Simulation summary

| crystal | space group | method | electronic DOS in a window of about ±0.4 eV centered on the Fermi energy [states/eV per atom] |
|---|---|---|---|
| GaNb4Se8 | F-43m | WC | 0.491 |